| Compound | Space group | Case | Theory | Remark | Result |
|---|---|---|---|---|---|
| formation of the CF₂Br⁺/H⁻ ion pair in electron collisions with free CHF₂Br molecules | - | - | B2GP-PLYP-D3(BJ)//ωB97X-D3(BJ) | not checked against measurements | thermochemical threshold energy at 0 K 12.03 eV |
| diamond cubic silicon | Fd3̄m, cubic | interstitial Hf diffusion, path: the lowest for long-range travel, charge +1 | PBEsol | a change of spin could lower the barrier; the same calculation in r2SCAN missed its lab check | lowest principal value of the saddle's elastic dipole less the ground state's orientation average (positive if it expands the crystal) -5.0 eV; middle principal value of the saddle's elastic dipole less the ground state's orientation average (positive if it expands the crystal) 9.4 eV; highest principal value of the saddle's elastic dipole less the ground state's orientation average (positive if it expands the crystal) 9.4 eV |
| layered hexagonal (held flat) ZnO with Na on 25% of the cation sites and Ga on 25% of the cation sites | - | stress-free, one quasi-random Zn24Na12Ga12O48 cell | HSE06 on r2SCAN+rVV10 geometries | not checked against measurements | energy relative to the wurtzite phase 71.8 meV per formula unit |
| bare Ru(0001) | - | inhibitor layer of phenylphosphonic acid (bound by PhPO3H2 → PC6H6O3* + ½ H2), 1.57 nm² cell | optB88-vdW//r2SCAN+rVV10 | r2SCAN+rVV10 missed its lab check on layers' densities and losses | reaction energy per added molecule (from 0 to 0.6 per nm²) -3.72 eV; reaction energy per added molecule (from 0.6 to 1.3 per nm²) -3.63 eV; reaction energy per added molecule (from 1.3 to 1.9 per nm²) -3.62 eV; reaction energy per added molecule (from 1.9 to 2.5 per nm²) -1.16 eV |
| a-InGaZnO (In:Ga:Zn = 2:1:2) | - | In atom (neighbours O at 2.09, 2.12, 2.20, 2.21 and 2.25 Å; nearest metal In at 3.09 Å; 2.49 Å from the defect) at an O vacancy holding two H (charge +1; as two H on metals; the missing O was bonded to 3 In and 1 Zn; nearest metals In at 2.0 Å, Zn at 2.1 Å, In at 2.3 Å, In at 2.5 Å and Zn at 3.6 Å) | HSE06 on r2SCAN geometries | a learned potential made the glass; the structure isn't a minimum in HSE06; this form is never the stable one in HSE06 | net s spin on the atom (in its PAW sphere) -0.003 electrons; net p spin on the atom (in its PAW sphere) -0.001 electrons; net d spin on the atom (in its PAW sphere) 0.002 electrons |
| clean GaAs(110) surface | - | C atom (bonded to H and 2 C) of intact adsorbed acetylacetone (enol), coverage = 0.74/nm2 | r2SCAN+rVV10 | - | bond length C-H 1.08 Å; shortest bond length C-C 1.38 Å; longest bond length C-C 1.41 Å; height above the adsorbate-free surface's top heavy atom 3.1 Å |
| amorphous InGaZnO₄ generated with a cooling rate of 3 K/ps | - | Ga atom (bonded to 5 O; 3.53 Å from the defect) at an O vacancy holding one H (charge -1; as H on metal; the missing O was bonded to 1 Ga and 3 Zn; nearest metals Zn at 2.0 Å, Ga at 2.0 Å, In at 2.1 Å, Zn at 2.8 Å and Ga at 2.9 Å) | HSE06 on r2SCAN geometries | such values missed their lab check; a learned potential made the glass; metals trap two of the electrons, and in HSE06 such forms are almost never as stable as charge +1 | quadrupole coupling C_Q of ⁷¹Ga -20.5 MHz |
| dissociative electron capture by gaseous NCl₂Br to give NClBr + Cl⁻ | - | - | r2SCAN-D4//ωB97X-D3(BJ) | not checked against measurements | thermochemical threshold energy at 0 K -2.21 eV |
| monoclinic hafnium oxide | P2₁/c, monoclinic | Cr-for-Hf substitution (Cr_Hf), net magnetization 3 μB (q = -1), 4 μB (q = -2) | HSE06 | - | transition level above valence band (-1/-2) 4.56 eV; transition level below conduction band (-1/-2) 1.16 eV |
| amorphous Ta₂O₅ with 4.7×10¹⁴ OH/cm² | - | reaction O-H* + MoO2Cl2 → O-MoO2Cl* + HCl, 1.27 nm² surface unit cell | rev-vdW-DF2//r2SCAN+rVV10 | r2SCAN+rVV10 missed its lab check on barriers; a higher saddle may lie on the way; a lower path may exist; a proton moves first, over the path's highest saddle; one patch of a glass that a learned potential made; other bonds change too; the slab has a lower form | transition-state energy (relative to the separated reactants, after a proton's move) -1.14 eV |
| amorphous SiO2 on amorphous InGaZnO4 | - | In atom (bonded to 5 O at 2.00 to 2.34 Å; 3.4 Å from the defect's centre; 0.6 Å into the amorphous SiO2 from the interface) at an O vacancy (charge +2; 1.3 Å into the amorphous InGaZnO4 from the interface) in a stack | r2SCAN ΔSCF on HSE06 geometries | atoms' shifts narrowly missed their lab check; one small model of the interface; includes a wider rearrangement of the stack; atoms move off their sites; includes this model's interface dipole; not converged with the cell's size | core-level In 3d binding-energy shift (relative to the mean line inside the amorphous InGaZnO4 without the defect) 1.43 eV |
| anatase TiO2 with 2 Ga for Ti and 1 W for Ti in 8 formula units | - | lowest arrangement found, stress-free, space group Cm, the ideal anatase cell's axes a ≤ b | r2SCAN+rVV10 | not checked against measurements; includes local shifts around the defects | mean polar displacement of Ti along a 0.000 Å; mean polar displacement of Ti along b 0.010 Å; mean polar displacement of Ti along c 0.026 Å; ionic polarization from formal charges 2.1 μC/cm² |
| B3 (zinc blende) AlN substitutionally doped with 4.17 cation% Ti and 4.17 anion% C | - | cell and ions relaxed to zero stress, single Al₄₆Ti₂C₂N₄₆ SQS cell | HSE06 on r2SCAN+rVV10 geometries | not checked against measurements | highest filled level relative to the wurtzite phase's (aligned at the anions) -0.04 eV; lowest empty level relative to the wurtzite phase's (aligned at the anions) -0.96 eV |
| clean TiN(100) surface | - | reaction [C2H3O2]* + WF6 → F* + [C2H3O2]WF5* at a full inhibitor layer of acetic acid (bound by AcOH → C2H3O2* + ½ H2; 5.6 per nm²), 1.78 nm² surface unit cell | rev-vdW-DF2//r2SCAN+rVV10 | not checked against measurements | reaction energy (from the separated reactants to the adsorbed products) -0.35 eV |
| decomposition of surface-bound CH₃C(C)CH₃ to surface-bound CH₃C(C)CH₂ and hydrogen adatom on Ir(111) | - | - | rev-vdW-DF2 | - | C-H distance in the transition state (breaking bond) 1.47 Å; magnitude of the transition state's imaginary frequency (rigid slab) 726 cm-1; net Bader charge on the adsorbate in the transition state -0.25 e; zero-point correction to the forward barrier -0.13 eV |
| amorphous SiO₂ with 4.1×10¹⁴ OH/cm² | - | reaction O-[C3H9Si]* + ZnEt2 → O-ZnEt* + [C3H9Si]Et (ZnEt2 = diethylzinc) at a full inhibitor layer of (dimethylamino)trimethylsilane (bound by SiMe3(NMe2) + H* → SiC3H9* + C2H7N; 2.8 per nm²), 1.45 nm² surface unit cell | r2SCAN+rVV10 | one patch of a glass that a learned potential made; the slab has a lower form | reacting Si-C distance at the transition state 2.19 Å; reacting Zn-O distance at the transition state 2.00 Å; reacting Si-O distance at the transition state 2.00 Å; reacting Zn-C distance at the transition state 2.16 Å |
| splitting of GeF₃-OSiH₃ (model cluster for the oxide of SiGe) at its Ge–O bond by HF together with H₃O⁺ in aqueous medium | - | associative reaction path, 1 M etchant as a preformed complex, 3 added explicit waters | LC-ωPBE-D3(BJ)/SMD//B3LYP-D4 | this method missed its lab check; the change with temperature is unreliable; rough, as its top isn't a saddle | log10 of the Eyring rate per bond in s⁻¹ (80 °C, 1 mol/L of preassociated etchant) 4.9 |
| interstitial hydrogen in amorphous Ga₂O₃ | - | simulation cell of 180 atoms, sample ID 4, Fermi level at the conduction band bottom, energies vs. ½H₂ | HSE06 (relaxed in HSE06) | a learned potential made the glass; the activation energy is too high, to judge by measurements | lowest formation energy plus long-range migration barrier (charge +1) 1.26 eV |
| silicon carbide (SiC) | P6₃mc, hexagonal | Ti_Si at the Si core of the Frank partial bounding an intrinsic stacking fault, 4H polytype, b = 1/4[0001], line direction ⟨11-20⟩, fault plane (0001), lowest-energy core found, one defect every 12.3 Å along the line | HSE06 on r2SCAN geometries | the same calculation in r2SCAN missed its lab check in Si; the clean core has a lower form, which was corrected for | binding energy to the dislocation (positive if they attract, charge 0) 1.08 eV |
| a-InGaZnO (In:Ga:Zn = 1:1:4) | - | Zn atom (bonded to 5 O; 3.70 Å from the defect) at interstitial H (charge -1; as H on metal; nearest metals Zn at 1.7 Å, In at 1.9 Å, Zn at 2.5 Å, In at 2.9 Å and Zn at 3.2 Å) | r2SCAN | such values missed their lab check; a learned potential made the glass; usually not the lowest form at this charge | quadrupole coupling C_Q of ⁶⁷Zn -22.6 MHz; field-gradient asymmetry η 0.85 |
| porous organosilicate glass (SiCOH) with two methyl groups to three Si (modelled as Si27C18O45H54) | - | reaction Si-CH3 + HCl → Si-Cl + CH4 of one molecule with one Si-CH3 bond, mean over 3 typical bonds | r2SCAN+rVV10 | barely checked against measurements; the glass is a bond-switching model; probably about 0.2 eV too low, to judge by coupled cluster on molecules | transition-state energy (relative to the free gas and the empty glass) 1.64 eV; activation barrier (from the molecule's lowest state beside the bond) 2.01 eV |
| gaseous BCl2Br | - | - | PBE0-D3(BJ) | - | dipole moment 0.03 D; HOMO energy -8.65 eV; calculated HOMO-LUMO gap 6.77 eV; zero-point energy 18.8 kJ/mol; standard entropy at 298 K 310 J/(mol K); harmonic wavenumber of the strongest infrared band 893 cm-1 |
| D022 tantalum trialuminide | I4/mmm, tetragonal | r2SCAN lattice parameters and atomic positions | r2SCAN + Boltzmann transport with a constant relaxation time | this method missed its lab check on Hall coefficients for a constant mean free path; the mean Hall coefficient's sign depends on the scattering that is assumed | ordinary weak-field Hall coefficient at 295 K (negative if electron-like) (field along a) -51.0 ×10⁻¹⁰ m³/C; ordinary weak-field Hall coefficient at 295 K (negative if electron-like) (field along c) 34.8 ×10⁻¹⁰ m³/C; ordinary weak-field Hall coefficient at 295 K (negative if electron-like) (averaged over directions) -22.4 ×10⁻¹⁰ m³/C |
| clean Si0.75Ge0.25(001)-2×1 | - | band of the symmetric Si-Cl stretch of Cl bonded to Si (mixed with the Si-Si stretch of SiH bonded to two Cl and Si; one mode per cell) at the reacting site after the step SiH2Cl2(g) → SiHCl2* + H* (at the two atoms of one dimer (bare Si and bare Si)), 2.4 nm² supercell | PBEsol | not checked against measurements; the product may have lower forms | infrared intensity (per cell, field normal to the surface) 24 km/mol |
| gaseous GaMe3(OMe2) | - | name: (dimethyl ether)trimethylgallium | PBE0-D3(BJ)//ωB97X-D3(BJ) | not checked against measurements; the ion is at best metastable | anion vertical detachment energy (the anion is in loosely held pieces) 0.76 eV |
| gaseous SnMe3(NCO) | - | name: (isocyanato)trimethyltin | r2SCAN-D4//ωB97X-D3(BJ) | not checked against measurements | vertical ionization energy 9.22 eV; adiabatic ionization energy 8.85 eV; adiabatic electron affinity 0.28 eV; anion vertical detachment energy 1.98 eV |
| elementary step H₂* → 2H* on Mo(110) with a F precoverage of 10.7 × 10¹⁴ atoms/cm² | - | 1.12 nm² surface supercell | rev-vdW-DF2 | this method missed its lab check on clean surfaces' barriers; the layer has a lower arrangement that the search missed | reverse activation barrier from the separately adsorbed products 1.13 eV; energy of the transition state relative to the gas-phase reactant -0.01 eV; energy of the transition state less that on the clean surface, both relative to the gas 0.32 eV |
| gas-phase SiClBr₂I fragmenting into SiClBrI and atomic bromine | - | - | B2GP-PLYP-D3(BJ)//ωB97X-D3(BJ) | not checked against measurements | bond dissociation energy at 0 K 3.70 eV |
| cubic boron phosphide | - | Sb-for-B substitution (Sb_B), uncharged | PBEsol (partly with r2SCAN force constants) + T-matrix | not checked against measurements; rough, as its electronic state depends on the k-points | resonant phonon-scattering frequency 2.2 THz |
| the gas-phase dissociative electron attachment e⁻ + MgCp → Mg + Cp⁻ | - | - | ωB97M-V//ωB97X-D3(BJ) | not checked against measurements | thermochemical threshold energy at 0 K -0.07 eV |
| the reaction COOH* → CO* + OH* on Si-terminated NiSi2(111) | - | - | harmonic transition-state theory on optB88-vdW//rev-vdW-DF2 | the same calculation in rev-vdW-DF2 missed its lab check on barriers | log10 of the forward rate constant in s⁻¹ (200 °C) 6.2; log10 of the forward rate constant in s⁻¹ (300 °C) 7.3; log10 of the forward rate constant in s⁻¹ (400 °C) 8.1; log10 of the backward rate constant in s⁻¹ (300 °C, per site at unit coverages) 2.2 |
| gas-phase ion-pair formation e⁻ + HfF3(NMe2) → HfF2(NMe2)⁺ + F⁻ + e⁻ | - | - | ωB97M-V//ωB97X-D3(BJ) | not checked against measurements | thermochemical threshold energy at 0 K 10.37 eV |